Simulation summary

| compound | case | method | remark | thermodynamic energy threshold E_thr at 0 K [eV] |
|---|---|---|---|---|
| gas-phase dissociative ionization e⁻ + InMe2(OPh) → InMe2 + OPh⁺ + 2 e⁻ | - | r2SCAN-D4//ωB97X-D3(BJ) | not checked against measurements | 11.47 |
| gas-phase ion-pair formation e⁻ + Mo(CO)3(CNMe) → Mo(CO)3⁺ + CNMe⁻ (as loosely held pieces) + e⁻ | CNMe: methyl isocyanide | PBE0-D3(BJ)//ωB97X-D3(BJ) | not checked against measurements | 10.25 |
| I atom loss on electron ionization of gas-phase GeH₂I (giving the loosely bound complex GeH₂⁺ and 2e⁻) | - | PBE0-D3(BJ)//ωB97X-D3(BJ) | not checked against measurements | 10.81 |
| the gas-phase dissociative ionization e⁻ + GeF4(NCMe) → GeF4 + MeCN⁺ + 2 e⁻ | NCMe: acetonitrile | ωB97M-V//ωB97X-D3(BJ) | not checked against measurements | 12.19 |
| gas-phase dissociative ionization e⁻ + Hf(NMe2) → Hf + NMe2⁺ + 2 e⁻ | - | PBE0-D3(BJ)//ωB97X-D3(BJ) | not checked against measurements; an atom's spin-orbit lowering may be too small; a ground state's spin is unsure; the ion is taken intact, though it has a lower isomer | 12.56 |
| the gas-phase dissociative ionization e⁻ + SbFBr2 → SbFBr + Br⁺ + 2 e⁻ | - | CCSD(T)//ωB97X-D3(BJ) | not checked against measurements | 14.53 |
| gas-phase electron–CFBrI collision process yielding the CFI⁺ fragment ion, a neutral Br atom and 2 free electrons | - | B2GP-PLYP-D3(BJ)//ωB97X-D3(BJ) | not checked against measurements | 11.29 |
| the gas-phase dissociative electron attachment e⁻ + CF3OCH3 → CF3O + CH3⁻ | parent molecule: methyl trifluoromethyl ether | PBE0-D3(BJ)//ωB97X-D3(BJ) | not checked against measurements | 4.04 |
| gas-phase electron-impact dissociative ionization Nb(SH)₄ + e⁻ → SH⁺ + Nb(SH)₃ + 2e⁻ | - | B2GP-PLYP-D3(BJ)//ωB97X-D3(BJ) | not checked against measurements | 13.91 |
| gas-phase electron–SiCl₃(NCO) collision process yielding the SiCl₂(NCO)⁺ fragment ion, a neutral Cl atom and 2 free electrons | - | ωB97M-V//ωB97X-D3(BJ) | not checked against measurements | 12.34 |
| the gas-phase dissociative electron attachment e⁻ + C2F5CH2OH → CF3CF2CH2O + H⁻ | parent molecule: 2,2,3,3,3-pentafluoro-1-propanol | PBE0-D3(BJ)//ωB97X-D3(BJ) | not checked against measurements | 3.73 |
| the gas-phase dissociative electron attachment e⁻ + MoSF4 → MoF4⁻ + S | - | ωB97M-V//ωB97X-D3(BJ) | not checked against measurements; unsure, as CCSD(T) disagrees | 0.98 |
| gas-phase dissociative ionization e⁻ + InHMe → InMe⁺ + H + 2 e⁻ | - | B2GP-PLYP-D3(BJ)//ωB97X-D3(BJ) | not checked against measurements | 8.57 |
| electron-impact dissociative attachment of Nb(O)H₃ gas forming Nb(O)H₂ and H⁻ | - | r2SCAN-D4//ωB97X-D3(BJ) | not checked against measurements | 2.20 |
| gas-phase dissociative ionization e⁻ + TiCl(OEt) → Ti(OEt)⁺ + Cl + 2 e⁻ | - | r2SCAN-D4//ωB97X-D3(BJ) | not checked against measurements | 11.26 |
| gas-phase ion-pair formation e⁻ + GeMe3 → GeMe2⁺ + CH3⁻ + e⁻ | - | CCSD(T)//ωB97X-D3(BJ) | not checked against measurements | 9.96 |
| ionizing collision of an electron with a free BF₂(NH₃) molecule producing BF(NH₃) + F⁺ + 2e | - | r2SCAN-D4//ωB97X-D3(BJ) | not checked against measurements; a ligand is only loosely held, with no true bond | 23.50 |
| gas-phase ion-pair formation e⁻ + GaMe2(StBu) → GaMe(StBu)⁺ + CH3⁻ + e⁻ | - | ωB97M-V//ωB97X-D3(BJ) | not checked against measurements | 9.16 |
| gas-phase dissociative ionization e⁻ + AlEt2 → AlEt + C2H5⁺ + 2 e⁻ | - | r2SCAN-D4//ωB97X-D3(BJ) | not checked against measurements | 10.04 |
| the gas-phase dissociative ionization e⁻ + WClBr4 → WBr4⁺ + Cl + 2 e⁻ | - | PBE0-D3(BJ)//ωB97X-D3(BJ) | not checked against measurements | 10.49 |
| reaction Rh(CO)₂(g) + e⁻ → Rh(CO)⁻(g) + CO(g) | - | B2GP-PLYP-D3(BJ)//ωB97X-D3(BJ) | not checked against measurements | 0.02 |
| gas-phase dissociative ionization e⁻ + FeCpH(CO) → FeH(CO)⁺ + Cp + 2 e⁻ | - | PBE0-D3(BJ)//ωB97X-D3(BJ) | not checked against measurements | 10.86 |
| electron-impact ion-pair formation from gas-phase MgI(NH₂) giving Mg(NH₂)⁺ and I⁻ | - | PBE0-D3(BJ)//ωB97X-D3(BJ) | not checked against measurements | 7.68 |
| the gas-phase dissociative electron attachment e⁻ + AuBr3 → AuBr2⁻ + Br | - | ωB97M-V//ωB97X-D3(BJ) | not checked against measurements | -3.59 |